Computed values

| Compound | System | Theory | Remark | Longitudinal sound velocity v33^D [km s⁻¹] |
|---|---|---|---|---|
| magnesium-doped wurtzite ZnS (16.7% of cation sites) | fully relaxed, single Zn40Mg8S48 SQS | DFT (LDA) | not checked against measurements | 6.11 |
| wurtzite GaN alloyed with Ca and Zr at 16.7% and 16.7% of the cation sites, respectively | (0001) film, in-plane biaxial strain +2%, a single quasi-random Ga32Ca8Zr8N48 configuration | DFT (r2SCAN) | not checked against measurements | 6.39 |